Calculated properties

Y4PdSn8 (#25) / r²SCAN / average partial charge on yttrium by Bader partitioning: 1.59 e / average partial charge on palladium by Bader partitioning: -1.11 e / average partial charge on tin by Bader partitioning: -0.66 e
Na6RuF12 (#2) / r²SCAN / average partial charge on sodium by Bader partitioning: 0.90 e / average partial charge on ruthenium by Bader partitioning: 2.54 e / average partial charge on fluorine by Bader partitioning: -0.66 e
HoAsS (Pnma) / r²SCAN / average partial charge on holmium by Bader partitioning: 1.87 e / average partial charge on arsenic by Bader partitioning: -0.55 e / average partial charge on sulfur by Bader partitioning: -1.33 e
BaSrNI (#166) / r2SCAN+rVV10 / average partial charge on barium by Bader partitioning: 1.30 e / average partial charge on strontium by Bader partitioning: 1.44 e / average partial charge on nitrogen by Bader partitioning: -1.93 e / average partial charge on iodine by Bader partitioning: -0.81 e
CsNaAl2I8 (#147) / r2SCAN+rVV10 / average partial charge on cesium by Bader partitioning: 0.86 e / average partial charge on sodium by Bader partitioning: 0.86 e / average partial charge on aluminum by Bader partitioning: 2.19 e / average partial charge on iodine by Bader partitioning: -0.76 e
Sc4Ni3Cu2 (C2/m) / r²SCAN / average partial charge on scandium by Bader partitioning: 1.47 e / average partial charge on nickel by Bader partitioning: -1.30 e / average partial charge on copper by Bader partitioning: -0.98 e
LiCo2TeO6 (#1) / r2SCAN+U / average partial charge on lithium by Bader partitioning: 0.91 e / average partial charge on cobalt by Bader partitioning: 1.58 e / average partial charge on tellurium by Bader partitioning: 3.38 e / average partial charge on oxygen by Bader partitioning: -1.24 e
C15H9F9Sn (#2) / r2SCAN+rVV10 / average partial charge on tin by Bader partitioning: 1.65 e / average partial charge on carbon by Bader partitioning: 0.27 e / average partial charge on hydrogen by Bader partitioning: 0.03 e / average partial charge on fluorine by Bader partitioning: -0.67 e
NaMgPSO3·9H2O (#4) / r2SCAN+rVV10 / average partial charge on sodium by Bader partitioning: 0.90 e / average partial charge on magnesium by Bader partitioning: 1.78 e / average partial charge on hydrogen by Bader partitioning: 0.63 e / average partial charge on phosphorus by Bader partitioning: 3.42 e / average partial charge on oxygen by Bader partitioning: -1.36 e / average partial charge on sulfur by Bader partitioning: -1.06 e
RhIr (#141) / r²SCAN / average partial charge on rhodium by Bader partitioning: 0.09 e / average partial charge on iridium by Bader partitioning: -0.09 e
La2Ni3PdP4 (#115) / r²SCAN / average partial charge on lanthanum by Bader partitioning: 1.59 e / average partial charge on nickel by Bader partitioning: -0.01 e / average partial charge on palladium by Bader partitioning: -0.33 e / average partial charge on phosphorus by Bader partitioning: -0.71 e
NiAs-type CrTe (P63/mmc) / r²SCAN / average partial charge on chromium by Bader partitioning: 0.91 e / average partial charge on tellurium by Bader partitioning: -0.91 e
MgHfF6 (#225) / r²SCAN / average partial charge on magnesium by Bader partitioning: 1.81 e / average partial charge on hafnium by Bader partitioning: 2.95 e / average partial charge on fluorine by Bader partitioning: -0.79 e
Gd2Mn2O7 (#227) / r2SCAN+U / average partial charge on gadolinium by Bader partitioning: 2.17 e / average partial charge on manganese by Bader partitioning: 2.03 e / average partial charge on oxygen by Bader partitioning: -1.20 e
Sr3Cu2TaO9 (#164) / r²SCAN / average partial charge on strontium by Bader partitioning: 1.64 e / average partial charge on copper by Bader partitioning: 1.46 e / average partial charge on tantalum by Bader partitioning: 2.92 e / average partial charge on oxygen by Bader partitioning: -1.19 e
Ti5Ta5Nb2 (#2) / r²SCAN / average partial charge on titanium by Bader partitioning: 0.83 e / average partial charge on tantalum by Bader partitioning: -0.69 e / average partial charge on niobium by Bader partitioning: -0.36 e
Gd3Rh2Ag (#123) / r²SCAN / average partial charge on gadolinium by Bader partitioning: 1.42 e / average partial charge on rhodium by Bader partitioning: -1.58 e / average partial charge on silver by Bader partitioning: -1.10 e
Zr5TiAl3 (#193) / r²SCAN / average partial charge on zirconium by Bader partitioning: 0.69 e / average partial charge on titanium by Bader partitioning: 0.52 e / average partial charge on aluminum by Bader partitioning: -1.32 e
K2PaTaO6 (#99) / r²SCAN / average partial charge on potassium by Bader partitioning: 0.85 e / average partial charge on protactinium by Bader partitioning: 2.97 e / average partial charge on tantalum by Bader partitioning: 2.97 e / average partial charge on oxygen by Bader partitioning: -1.27 e
aluminium iodate (#173) / r²SCAN / average partial charge on aluminum by Bader partitioning: 2.61 e / average partial charge on iodine by Bader partitioning: 2.74 e / average partial charge on oxygen by Bader partitioning: -1.20 e
Ca6AgAu3 (#11) / r²SCAN / average partial charge on calcium by Bader partitioning: 1.30 e / average partial charge on silver by Bader partitioning: -1.72 e / average partial charge on gold by Bader partitioning: -2.03 e
V12RhGa3 (#47) / r²SCAN / average partial charge on vanadium by Bader partitioning: 0.46 e / average partial charge on rhodium by Bader partitioning: -2.00 e / average partial charge on gallium by Bader partitioning: -1.16 e
Gd2VZnAs2O2 (P-4m2) / r²SCAN / average partial charge on gadolinium by Bader partitioning: 2.03 e / average partial charge on vanadium by Bader partitioning: 1.00 e / average partial charge on zinc by Bader partitioning: 0.34 e / average partial charge on arsenic by Bader partitioning: -1.34 e / average partial charge on oxygen by Bader partitioning: -1.37 e
K2Na2NpO4 (C2/m) / r2SCAN+U / average partial charge on potassium by Bader partitioning: 0.80 e / average partial charge on sodium by Bader partitioning: 0.84 e / average partial charge on neptunium by Bader partitioning: 2.39 e / average partial charge on oxygen by Bader partitioning: -1.42 e